Calculated properties

transition-state theory on rev-vdW-DF2//r²SCAN+rVV10 run on pristine Cu(111), reaction [C8H17S]* + Ru(tmm)(CO)3 → [C8H17S]Ru(tmm)(CO)2* + CO (Ru(tmm)(CO)3 = tricarbonyl(trimethylenemethane)ruthenium) at a full inhibitor layer of 1-octanethiol (bound by OctSH → C8H17S* + ½ H2; 6.1 per nm²), less one molecule per cell,, 1.48 nm² supercell, gas pressure 10 Pa (remark: not checked against measurements; a structure isn't fully relaxed; from a constrained structure, not a true saddle; other bonds change too; the final products' energy is unknown; with estimated vibrations) finished: log10 of the net rate per site in s⁻¹ at 150 °C, ignoring competing reactions = -36.7, log10 of the net rate per site in s⁻¹ at 250 °C, ignoring competing reactions = -29.9, log10 of the net rate per site in s⁻¹ at 350 °C, ignoring competing reactions = -25.2
HSE06-D3(BJ)//r²SCAN+rVV10 run on hydroxylated (-111) surface of monoclinic HfO2 with terminal and bridging OH coverages of 2.3 and 2.3 nm⁻², respectively, reaction O-H* + MoCl5 → O-MoCl4* + HCl (with that O pulled off the surface), 1.31 nm² supercell (remark: not checked against measurements; other bonds change too) finished: adsorbed-product state energy with respect to the isolated reactants = -3.62 eV, energy of the separated products relative to the separated reactants = -3.15 eV, energy of desorption of the volatile product = 0.46 eV
HSE06-D3(BJ)//r²SCAN+rVV10 run on dimerized (100) face of Si0.5Ge0.5 (2×1 reconstruction, every dimer atom singly H-terminated), reaction Ge-H* + Ru(dmbd)(CO)3 → Ge-Ru(CO)3(dmbd·H)* (Ru(dmbd)(CO)3 = tricarbonyl(2,3-dimethylbutadiene)ruthenium), 1.22 nm² supercell (remark: r2SCAN+rVV10 missed its lab check on barriers; one random arrangement of the alloy; the saddle may be that of another motion) finished: reaction barrier from the adsorbed state = 1.38 eV, apparent activation energy relative to the separated reactants = 0.68 eV
optB88-vdW//r²SCAN+rVV10 run on pristine Ru(0001), HfCl4 adsorbed on a full inhibitor layer of benzenethiol (bound by PhSH → C6H5S* + ½ H2; 1.9 per nm²), 1.57 nm² supercell (remark: not checked against measurements) finished: E_ads of the molecule (negative = bound) = -0.90 eV
HSE06-D3(BJ)//r²SCAN+rVV10 run on (2×1)-reconstructed Si(100) with each dimer capped by one NH2 and one H (NH2 groups all on the same side of the row), reaction N-H* + HfCp(NMe2)3 → N-Hf(NMe2)3* + CpH (HfCp(NMe2)3 = (cyclopentadienyl)tris(dimethylamido)hafnium), 1.18 nm² supercell (remark: r2SCAN+rVV10 missed its lab check on barriers; a higher saddle may lie on the way; crowded by its periodic images) finished: reaction barrier from the adsorbed state = 1.59 eV, apparent activation energy relative to the separated reactants = 0.77 eV
r²SCAN+rVV10 run on Mo(110)-(2×1)-O (0.5 ML, threefold hollow sites), MoCl5 adsorbed on a full inhibitor layer of butanethiol (bound by BuSH → C4H9S* + ½ H2; 5.0 per nm²), 1.82 nm² supercell (remark: the adsorbed precursor is ionized, so this holds only at about one per cell) finished: smallest separation between an Mo atom of the molecule and an H atom of an inhibitor = 3.11 angstrom, vertical distance of the precursor's Mo above the undisturbed layer's highest heavy atom = 1.5 angstrom, net molecular charge in the adsorbed state (Bader partitioning) = -0.70 e
optB88-vdW//r²SCAN+rVV10 run on wurtzite CoO(0001) with 5.7 bridging OH per nm² (a model of cobalt's native oxide), reaction MoCl5 → MoCl4* + Cl* at a full inhibitor layer of 3-hexyne (bound by hexyne + H* → C6H11*; 2.8 per nm²), less one molecule per cell,, 1.40 nm² cell (remark: not checked against measurements; a surface atom is drawn up, over an unknown barrier; this method nearly closes the oxide's gap) finished: adsorbed-product state energy with respect to the isolated reactants = -3.19 eV
optB88-vdW//r²SCAN+rVV10 run on clean TiN(100) surface, reaction Cu(dmap)2 → Cu(dmap)* + dmap* (Cu(dmap)2 = bis(1-dimethylamino-2-propoxo)copper), 1.78 nm² supercell (remark: r2SCAN+rVV10 missed its lab check on barriers; a higher saddle may lie on the way; a lower path may exist; a structure isn't fully relaxed; the adsorbed molecule has a nearly broken bond) finished: reaction barrier from the adsorbed state = 0.69 eV
transition-state theory on r²SCAN+rVV10 run on SiO2(101) (α-cristobalite, 4.9 surface Cl/nm²), tetrakis(ethylmethylamido)hafnium adsorbed, 1.63 nm² supercell (remark: not checked against measurements) finished: log10 of the first-order rate constant for molecular desorption in s⁻¹ at 150 °C = 12.2
r²SCAN+rVV10 run on amorphous Si3N4 with 4.3×10¹⁴ cm⁻² NH2 and 4.3×10¹⁴ cm⁻² NH, reaction N-H* + Mn(iPr-amd)2 → N-Mn(iPr-amd)* + HiPr-amd (Mn(iPr-amd)2 = bis(N,N'-diisopropylacetamidinato)manganese), 2.33 nm² supercell (remark: one patch of a glass that a learned potential made; the slab has a lower form) finished: d_TS(H–N) of the bond formed in the reaction = 1.36 angstrom, d_TS(Mn–N) of the bond formed in the reaction = 2.14 angstrom, d_TS(N–H) of the bond cleaved in the reaction = 1.24 angstrom, Mn-N interatomic distance at the TS geometry (shorter of two bonds broken in the reaction) = 2.12 angstrom, manganese–nitrogen distance in the transition state for the longer of the two such bonds broken in the reaction = 3.15 angstrom, lower limit of the transition-state imaginary frequency = 818 cm-1
optB88-vdW//r²SCAN+rVV10 run on bare W(110), H2O adsorbed on a full inhibitor layer of butyl(dimethylamino)dimethylsilane (bound by SiMe2(nBu)(NMe2) → SiC8H20N* + ½ H2; 2.0 per nm²), 1.48 nm² cell (remark: r2SCAN+rVV10 missed its lab check on layers' densities and losses) finished: E_ads of the molecule (negative = bound) = -0.21 eV
transition-state theory on HSE06-D3(BJ)//r²SCAN+rVV10 run on amorphous WO3 with 4.1 OH per nm² (a model of tungsten's native oxide), reaction MoCl5 → MoCl4* + Cl* at a full inhibitor layer of acetic acid (bound by AcOH + OH* → C2H3O2* + H2O; 3.4 per nm²), less one molecule per cell,, 1.46 nm² cell, gas at 10 Pa (remark: not checked against measurements; a higher saddle may lie on the way; an unconfirmed saddle; one patch of a glass that a learned potential made; with estimated vibrations) finished: Arrhenius activation energy of the reaction from the adsorbed state at 400 °C = 0.71 eV, log10 of the forward rate constant from the adsorbed state (s⁻¹) at 400 °C = 7.2, log10 k_r (reverse reaction, k_r in s⁻¹) at 400 °C = 6.2, log10(r_fwd / s⁻¹) per site at 400 °C, reverse reaction neglected = 2.4
transition-state theory on rev-vdW-DF2//r²SCAN+rVV10 run on GaN(0001) with every outermost Ga atom capped, 75% by OH and 25% by H2O, MoF6 adsorbed, 1.05 nm² supercell (remark: not checked against measurements; includes a surface proton's move; the polar slab has an unscreened field; the slab has a lower form) finished: Arrhenius activation energy E_a,des for desorption of the intact molecule, T = 250 °C = 1.29 eV, log10 of the first-order rate constant for molecular desorption in s⁻¹ at 150 °C = 3.6, log10 of the first-order rate constant for molecular desorption in s⁻¹ at 250 °C = 6.6, log10 of the first-order rate constant for molecular desorption in s⁻¹ at 350 °C = 8.6, log10 of the first-order rate constant for molecular desorption in s⁻¹ at 450 °C = 10.0
transition-state theory on ωB97M-V//r²SCAN+rVV10 run on amorphous Al2O3 with 7.2 × 10¹⁴ F atoms/cm², methoxo(methyl)bis(methylcyclopentadienyl)hafnium adsorbed, 2.22 nm² supercell, gas pressure 10 Pa (remark: not checked against measurements; one patch of a glass that a learned potential made; the slab has a lower form) finished: log10 of the equilibrium fractional coverage by the intact molecule at 250 °C, ignoring reactions = 0.0
r²SCAN+rVV10 run on hydroxylated monoclinic ZrO2(-111), with 4.5 bridging OH per nm², reaction Ru(acac)2(CO)2 → RuC12H14O6* (in which its C bonds to the surface's O; Ru(acac)2(CO)2 = bis(acetylacetonato)dicarbonylruthenium), 1.33 nm² cell (remark: this method missed its lab check on barriers; crowded by its periodic images; includes a rearrangement of the surface; the adsorbed molecule has a nearly broken bond; the saddle may be that of another motion) finished: reaction barrier from the adsorbed state = 2.72 eV
r²SCAN+rVV10 run on hydroxylated (0001) face of hexagonal La2O3 at an areal OH density of 10.0 nm⁻², RuO4 adsorbed, 1.20 nm² supercell (remark: an electron probably moves on adsorption; its electronic state is in doubt; the slab has a lower form; the surface has many forms, and lower ones may exist) finished: nearest-neighbor distance from the molecule's Ru to surface O = 2.30 angstrom, nearest-neighbor distance from the molecule's O to surface La = 2.94 angstrom, nearest-neighbor distance from the molecule's O to surface H = 2.04 angstrom, net molecular charge in the adsorbed state (Bader partitioning) = -0.32 e
optB88-vdW//r²SCAN+rVV10 run on hydroxylated w-ZnO(0001) with 5.6 bridging OH nm⁻², bis(ethylcyclopentadienyl)ruthenium adsorbed, 1.08 nm² supercell (remark: not checked against measurements; the polar slab has an unscreened field) finished: E_ads of the molecule (negative = bound) = -1.20 eV
transition-state theory on optB88-vdW//r²SCAN+rVV10 run on bare C54-TiSi2(001), reaction Hf(NMe2)4 → C8H23HfN4* + H* (by C-H scission; Hf(NMe2)4 = tetrakis(dimethylamido)hafnium) at a full inhibitor layer of (dimethylamino)trimethylsilane (bound by SiMe3(NMe2) → SiC3H9* + C2H6N*; 1.3 per nm²), 1.57 nm² cell, gas at 10 Pa (remark: not checked against measurements; the slab has a lower form; with estimated vibrations) finished: Arrhenius activation energy of the reaction from the adsorbed state at 250 °C = 0.92 eV, log10 of the forward rate constant from the adsorbed state (s⁻¹) at 250 °C = -0.8, log10 k_r (reverse reaction, k_r in s⁻¹) at 250 °C = 9.9, log10 of the reactive sticking probability at 250 °C = -12.2
transition-state theory on optB88-vdW//r²SCAN+rVV10 run on CoSi2(111) (bare, Si-Co-Si termination), reaction HfCl4 → HfCl3* + Cl* at a full inhibitor layer of (dimethylamino)trimethylsilane (bound by SiMe3(NMe2) → SiC5H14N* + H*; 2.7 per nm²), less one molecule per cell,, 1.10 nm² supercell, gas pressure 10 Pa (remark: not checked against measurements; from a constrained structure, not a true saddle; the product can fall back, so it assumes a further step that takes 1 s; the top may be a constrained point on the way into the layer; with estimated vibrations) finished: log10 of the net rate per site in s⁻¹ at 150 °C, ignoring competing reactions = -3.9, log10 of the net rate per site in s⁻¹ at 250 °C, ignoring competing reactions = -5.6, log10 of the net rate per site in s⁻¹ at 350 °C, ignoring competing reactions = -6.8
transition-state theory on r²SCAN+rVV10 run on pristine Co(0001), reaction Ru(tmm)(CO)3 → Ru(tmm)(CO)2* + CO* (Ru(tmm)(CO)3 = tricarbonyl(trimethylenemethane)ruthenium) at a full inhibitor layer of butanal (bound by butanal → C4H7O* + ½ H2; 6.1 per nm²), 1.47 nm² supercell, gas pressure 10 Pa (remark: not checked against measurements; from a constrained structure, not a true saddle; the final products' energy is unknown; the inhibitors move aside, over an unknown barrier; with estimated vibrations) finished: log10 of the net rate per site in s⁻¹ at 150 °C, ignoring competing reactions = -73.0, log10 of the net rate per site in s⁻¹ at 250 °C, ignoring competing reactions = -59.3, log10 of the net rate per site in s⁻¹ at 350 °C, ignoring competing reactions = -49.9
optB88-vdW//r²SCAN+rVV10 run on amorphous MoO3 with 4.1 OH per nm² (a model of molybdenum's native oxide), carrying the product of O-H* + MoF6 → O-MoF5* + HF, reaction MoF5* + H2 → MoHF4* + HF, 1.46 nm² cell (remark: not checked against measurements; one patch of a glass that a learned potential made; the precursor's own reaction is doubtful) finished: energy of the separated products relative to the separated reactants = 1.29 eV